Computed values

formula; symmetry; theory; result
C12H18BBrN3P; P-1; r2SCAN+rVV10; "elastic constant C45 -0.2 GPa; elastic constant C46 1.9 GPa; elastic constant C56 -0.5 GPa"
C11H18O4; P21; r2SCAN+rVV10; "elastic constant C11 11.7 GPa; elastic constant C12 9.0 GPa; elastic constant C13 8.4 GPa; elastic constant C22 24.3 GPa; elastic constant C23 13.2 GPa; elastic constant C33 22.2 GPa"
Ca2HLiMn2O15Si5; P-1; r2SCAN+U; "elastic constant C11 176 GPa; elastic constant C12 53.7 GPa; elastic constant C13 49.9 GPa; elastic constant C22 186 GPa; elastic constant C23 74.2 GPa; elastic constant C33 213 GPa"
B7Mg; Imma; DFT-r2SCAN; "elastic constant C11 530 GPa; elastic constant C12 37.1 GPa; elastic constant C13 89.4 GPa; elastic constant C22 413 GPa; elastic constant C23 44.8 GPa; elastic constant C33 442 GPa"
CH10Cl3MnNO2; P21/c; r2SCAN+U+rVV10; "elastic constant C44 9.3 GPa; elastic constant C55 6.3 GPa; elastic constant C66 9.1 GPa; elastic constant C15 -2.3 GPa; elastic constant C25 -1.9 GPa; elastic constant C35 -1.7 GPa"
beta-O5SV; Pnma; r2SCAN+U; "elastic constant C11 129 GPa; elastic constant C12 37.1 GPa; elastic constant C13 34.1 GPa; elastic constant C22 287 GPa; elastic constant C23 20.3 GPa; elastic constant C33 63.0 GPa"
CaLaTe4Y2; P2/m; r2SCAN+rVV10; "elastic constant C11 97.1 GPa; elastic constant C12 30.6 GPa; elastic constant C13 48.6 GPa; elastic constant C22 98.0 GPa; elastic constant C23 49.8 GPa; elastic constant C33 79.5 GPa"
FeIn2Rh4Zn; P4/mmm; DFT-r2SCAN; "elastic constant C11 304 GPa; elastic constant C12 112 GPa; elastic constant C13 148 GPa; elastic constant C33 266 GPa; elastic constant C44 96.0 GPa; elastic constant C66 58.3 GPa"
AlScSe3; Pnma; r2SCAN+rVV10; "elastic constant C44 15.7 GPa; elastic constant C55 23.3 GPa; elastic constant C66 18.8 GPa"
Y6ZnSe2S3; C2/m; DFT-r2SCAN; elastic constant C46 20.8 GPa
Mn4SnO8; C2/m; r2SCAN+U; "elastic constant C44 43.0 GPa; elastic constant C55 39.5 GPa; elastic constant C66 61.9 GPa; elastic constant C15 -8.3 GPa; elastic constant C25 -15.7 GPa; elastic constant C35 -40.1 GPa"
YBi7Ti6O24; P1; DFT-r2SCAN; "elastic constant C44 51.5 GPa; elastic constant C55 63.9 GPa; elastic constant C66 55.1 GPa; elastic constant C14 8.6 GPa; elastic constant C15 1.8 GPa; elastic constant C16 -5.8 GPa"
CoNiRhV; Pmmm; DFT-r2SCAN; "elastic constant C44 172 GPa; elastic constant C55 180 GPa; elastic constant C66 147 GPa"
AlNd2Ni2; Immm; DFT-r2SCAN; "elastic constant C11 135 GPa; elastic constant C12 57.8 GPa; elastic constant C13 80.6 GPa; elastic constant C22 132 GPa; elastic constant C23 54.9 GPa; elastic constant C33 113 GPa"
Sc2MnInC; P4/mmm; DFT-r2SCAN; "elastic constant C11 232 GPa; elastic constant C12 26.9 GPa; elastic constant C13 55.1 GPa; elastic constant C33 194 GPa; elastic constant C44 88.7 GPa; elastic constant C66 58.2 GPa"
C16H20AuN4NaO4S6; P-1; r2SCAN+rVV10; "elastic constant C44 9.4 GPa; elastic constant C55 5.1 GPa; elastic constant C66 11.0 GPa; elastic constant C14 -1.5 GPa; elastic constant C15 0.5 GPa; elastic constant C16 -1.7 GPa"
MnNb2O6; C2/m; r2SCAN+U; "elastic constant C44 33.9 GPa; elastic constant C55 67.1 GPa; elastic constant C66 41.6 GPa; elastic constant C15 18.0 GPa; elastic constant C25 -11.5 GPa; elastic constant C35 -3.3 GPa"
AlPd4Sn3Sr2; P-4m2; DFT-r2SCAN; "elastic constant C11 118 GPa; elastic constant C12 48.9 GPa; elastic constant C13 75.6 GPa; elastic constant C33 111 GPa; elastic constant C44 22.1 GPa; elastic constant C66 18.3 GPa"
AlInSe2; C2/c; r2SCAN+rVV10; "elastic constant C44 11.2 GPa; elastic constant C55 21.1 GPa; elastic constant C66 13.4 GPa; elastic constant C15 -9.2 GPa; elastic constant C25 -6.0 GPa; elastic constant C35 -12.5 GPa"
CuGa5Mo2; P-4m2; DFT-r2SCAN; "elastic constant C11 280 GPa; elastic constant C12 141 GPa; elastic constant C13 81.6 GPa; elastic constant C33 278 GPa; elastic constant C44 96.8 GPa; elastic constant C66 145 GPa"
DyFe4Al8; I4/mmm; DFT-r2SCAN; "elastic constant C11 282 GPa; elastic constant C12 36.1 GPa; elastic constant C13 42.7 GPa; elastic constant C33 268 GPa; elastic constant C44 71.9 GPa; elastic constant C66 78.5 GPa"
C7H5BrN2; P21/c; r2SCAN+rVV10; "elastic constant C44 12.1 GPa; elastic constant C55 5.8 GPa; elastic constant C66 4.6 GPa; elastic constant C15 3.1 GPa; elastic constant C25 -1.2 GPa; elastic constant C35 0.9 GPa"
CuPd5Y6; Cmmm; DFT-r2SCAN; "elastic constant C11 135 GPa; elastic constant C12 73.1 GPa; elastic constant C13 68.7 GPa; elastic constant C22 135 GPa; elastic constant C23 68.5 GPa; elastic constant C33 141 GPa"
BaNb3S6; P63/mcm; DFT-r2SCAN; "elastic constant C11 149 GPa; elastic constant C12 43.0 GPa; elastic constant C13 23.6 GPa; elastic constant C33 111 GPa; elastic constant C44 19.2 GPa"